First-principles data

formula & space group & system & theory & remark & formation energy [eV] \\
\hline
TiV2MoO10 & No. 75 & neutral v_O (next to 1 Mo and 1 V), 28-atom cell, μi = μi(pure element) & PBEsol & doubtful & 4.23 \\
Zr2V3Ir & No. 194 & neutral v_Zr, 36-atom cell, μi = μi(pure element) & r²SCAN+D3(BJ) & - & 5.30 \\
ordered InP0.5Sb0.5 & No. 46 & neutral V_In (next to 2 P and 2 Sb), 32-atom cell, μi = μi(pure element) & r²SCAN+D4 & doubtful: it includes the strain energy of another functional's geometry & 2.94 \\
Sr3Ag2 & No. 148 & neutral V_Ag, 30-site supercell, μ_Ag at the Ag-rich limit & MACE-MPA-0 (machine-learned potential) & - & 0.83 \\
ordered Cd0.75Hg0.25S & No. 1 & neutral V_S (site 1 of 8), 32-atom cell, μi = μi(pure element) & PET-OMat-S (machine-learned potential) & - & 1.51 \\
Sr2Rh4Sn3Bi & No. 115 & neutral V_Sn (4-fold site), 30-atom cell, μi = μi(pure element) & PBEsol & - & 2.00 \\
Ga3Al2N2P3 & Cm & neutral Ga vacancy (site 2 of 3), 30-atom cell, from the pure elements & r2SCAN & - & 4.63 \\
Ti2Ir2NiCuAl2 & P-4m2 & neutral Ni-on-Al antisite, 32-atom cell, from the pure elements & PBEsol & - & 1.56 \\
Mg2LaNi9 & No. 166 & neutral V_Mg, 36-atom cell, μi = μi(pure element) & PET-OMat-S (machine-learned potential) & - & 2.56 \\
La2Pd4As3Te & No. 115 & neutral V_As (5-fold site), 30-atom cell, μi = μi(pure element) & PET-OMat-S (machine-learned potential) & - & 2.00 \\
LiLuPdGe & No. 216 & neutral V_Pd, 32-atom cell, μi = μi(pure element) & revTPSS & doubtful: it includes the strain energy of another functional's geometry & 1.92 \\
L12 UAl3 & - & neutral H_i, 32-site supercell, μ_U at the U-rich limit & SevenNet-l3i5 (machine-learned potential) & - & -0.72 \\
Pb4Sn3Te7 & No. 2 & neutral V_Sn (site 1 of 2), 28-atom cell, μi = μi(pure element) & SevenNet-l3i5 (machine-learned potential) & - & 0.72 \\
Cu3AsTe4 & No. 121 & neutral C_i, 32-atom cell, μi = μi(pure element) & SevenNet-l3i5 (machine-learned potential) & - & 2.95 \\
In2AlSb3 & No. 59 & neutral Al_i, 24-atom cell, μi = μi(pure element) & PBEsol & - & 0.85 \\
CsNaMg2Sb2 & No. 99 & neutral V_Sb (site 2 of 2), 24-atom cell, μi = μi(pure element) & PBEsol & - & 2.74 \\